First-principles data

HSE06 + spin-orbit coupling run on interface of cadmium selenide with Al0.3125Ga0.6875Sb, (110) orientation, at the in-plane lattice constant of GaSb (remark: this method failed a lab check: barrier for electrons) finished: CBO (Al0.3125Ga0.6875Sb − CdSe) = 1.001 eV